Computed values

At the r2SCAN+rVV10 level, CaSnO3 (space group C2/m) shows an energy of formation of -2.5 eV/atom.

At the r²SCAN level, Ca2ScAuO6 (space group Fm-3m, cubic) shows an energy of formation of -2.2 eV/atom.

At the TPSS level, WCu2 (space group I4/mmm, tetragonal) (remark: doubtful: it includes the strain energy of another functional's geometry) shows an energy of formation of 0.3 eV/atom.

According to PET-OMat-S (machine-learned potential), In7Sn2 (space group P-31m, trigonal) has an energy of formation of 0.0 eV/atom.

According to PBEsol, Si3Ge2Sn (space group Imm2, orthorhombic) has an energy of formation of 0.1 eV/atom.

According to HSE06, Ca5OSe4 (space group I-4m2, tetragonal) has an energy of formation of -2.1 eV/atom.

According to SOGGA11, Sc3FeO (space group Pm-3m, cubic) has an energy of formation of -1.0 eV/atom.

At the PET-OMat-S (machine-learned potential) level, Y3Ru2Pt (space group P4/mmm, tetragonal) shows an energy of formation of -0.6 eV/atom.